{"compound": "Cu (copper)", "system": "(001) slab, film thickness 3.6 Å", "method": "EAM (force field)", "surface energy [J/m²]": 1.3, "measured": "Cu (Fm-3m): mean surface energy 1.67 J/m² (near melting point)"}
{"compound": "Al4SiO8 (001)", "space_group": "C2/m", "system": "film thickness 22.1 Å", "method": "rigid-ion Morse (force field)", "surface energy [J/m²]": 2.6}
{"compound": "FeCo4 (110)", "space_group": "I4/mmm", "system": "film thickness 3.5 Å", "method": "SevenNet-0 (machine-learned potential)", "surface energy [J/m²]": 2.0}
{"compound": "Mg2OsH6", "space_group": "Fm-3m", "system": "(111) surface, 15.3 Å film", "method": "SCAN", "remark": "doubtful: it includes the strain energy of another functional's geometry", "surface energy [J/m²]": 0.6}